Simulation summary

r2SCAN with independent particles and G0W0's gap predicts that rock-salt lithium chloride in Fm-3m (r²SCAN-relaxed geometry) has an electronic dielectric constant of 2.68. Experimentally, LiCl (Fm-3m) has an electronic permittivity of 2.747.
GGA-PBEsol predicts that scheelite-type sodium periodate in I4$_{1}$/a has an electronic dielectric constant of 3.31.